{"formula": "PdAg₃F₇", "sg": "#8", "xc": "DFT-r2SCAN", "optical permittivity ε_opt": 6.32, "phonon contribution to the static permittivity": 4.64, "refraction index": 2.51, "birefringence magnitude": 0.993, "R (below Eg)": 0.186, "electronic polarizability [Å³ per formula unit]": 23.6}